We ran HSE06 (partly with r²SCAN force constants) + T-matrix and Boltzmann transport on Pt substituting for C (Pt_C) in 4H-silicon carbide (polytype 4H, cubic (k) C site, charge state +2, N_def = 1E20 cm^-3, direction-averaged, carrier scattering of phonons omitted) (remark: the same calculation in r2SCAN missed its lab check on dopants that give free carriers; from a small supercell, whose images affect the defect strongly) and found that its lattice thermal conductivity κ_L at 300 K in the mass-only approximation for defect scattering is 135 W/(m·K).